DFT results

PBEsol gives the band of the Si-O stretch of OH bonded to Si (mixed with the motion of the slab's own bonds; 2 modes per cell) at the reacting site after the step O-H* + SiH2I2 → O-SiH2I* + HI on α-cristobalite SiO2(101) with 4.9 single silanols per nm² (1.6 nm² cell) (remark: the product may have lower forms) an average length of the bonds undergoing the stretching vibration of 1.635 angstrom.

rev-vdW-DF2 gives the band of the antisymmetric Si-N stretch of NH bonded to two Si (one mode per cell) at the reacting site after the step N-H* + SiHCl3 → N-SiHCl2* + HCl on (0001) surface of β-Si3N4 bearing 6.0 NH2 and 6.0 NH per square nanometer (in-plane cell area of 1.5 nm²) (remark: the product may have lower forms) an average length of the bonds undergoing the stretching vibration of 1.700 angstrom.